1. (100) surface of cubic (fluorite, Fm-3m) CeO2, with water at a chemical potential of -1.5 eV from a free molecule's energy at 0 K, lowest termination found: r2SCAN+rVV10 (remark: this method missed its lab check) surface energy 1.63 J/m²
2. (101) surface of non-polar orthorhombic (Pbcn) HfO2, bare, lowest termination found: r2SCAN+rVV10 (remark: not checked against measurements) surface energy 1.94 J/m²
3. ZrO2 (010) surface (polar orthorhombic phase, space group Pca2_1, No. 29), polar axis c, with water at a chemical potential of -1.0 eV from a free molecule's energy at 0 K, lowest termination found: r2SCAN+rVV10 (remark: this method missed its lab check) surface energy 1.07 J/m²
4. (110) surface of non-polar orthorhombic (Pbcn) Hf0.5Zr0.5O2, with water at a chemical potential of -1.5 eV from a free molecule's energy at 0 K, lowest termination found: r2SCAN+rVV10 (remark: not checked against measurements) surface energy 1.75 J/m², water coverage 0 H2O per nm²
5. (0001) surface of layered hexagonal (P63/mmc) AlN, bare, lowest termination found: r2SCAN+rVV10 (remark: not checked against measurements) surface energy 1.18 J/m²
6. (110) surface of anatase (I41/amd) TiO2, bare, lowest termination found: r2SCAN+rVV10 (remark: not checked against measurements) surface energy 1.52 J/m²
7. (001) surface of θ (C2/m) Al2O3, with water at a chemical potential of -1.0 eV from a free molecule's energy at 0 K, lowest termination found: r2SCAN+rVV10 (remark: this method missed its lab check) surface energy 0.77 J/m²